Mg3Pd4Au (Pmmm) | DFT (r2SCAN) | shear modulus G 48 GPa | Young's modulus (Y) 128 GPa